r²SCAN predicts that Li<sub>3</sub>P<sub>7</sub> (P2<sub>1</sub>2<sub>1</sub>2<sub>1</sub>) (T = 300 K) has a lattice thermal conductivity of 0.86 W/(m K), an isotopically pure lattice thermal conductivity of 0.86 W/(m K), a lattice thermal conductivity in 100 nm grains of 0.74 W/(m K), a lattice thermal diffusivity of 0.48 mm²/s, an isochoric heat capacity of 1.77 MJ/(m³ K) and a heat capacity weighted anharmonic linewidth percent of frequency of 4.9.